Computed values

Si(111), with one Cl on each top Si atom, etch step (*Si)2SiCl2 → the surface without it + SiCl2(g) (SiCl2 leaving; once the site has reacted with 1 HCl), 1.15 nm² cell by rev-vdW-DF2//r2SCAN+rVV10 (remark: r2SCAN+rVV10 missed its lab check on barriers; includes the strain of a crowded layer) => reaction barrier 1.66 eV, E_a,reverse relative to an intermediate 0.34 eV, overall barrier including desorption (largest rise from any state to a later one) 1.68 eV
a-SiO₂ slab with 4.1 surface OH per nm², reaction O-H* + Ru(cymene)(chd) → O-Ru(cymene)(chd·H)* (Ru(cymene)(chd) = (1,3-cyclohexadiene)(p-cymene)ruthenium), lateral cell area: 1.45 nm² by r2SCAN+rVV10 (remark: this method missed its lab check on barriers; a lower path may exist; one patch of a glass that a learned potential made; the saddle may be that of another motion; the slab has a lower form) => barrier height measured from the adsorbed state 0.64 eV, energy of the transition state with respect to the separated reactants -0.63 eV